Calculated properties

Within r²SCAN+rVV10, ordered K0.75Rb0.25ClF (Amm2) is found to have a volume of 22 Å³/atom.
MoS5SeW2 (Cm) was studied in PET-OMAD-S+D3(BJ) (machine-learned potential), where its volume equals 17 Å³/atom.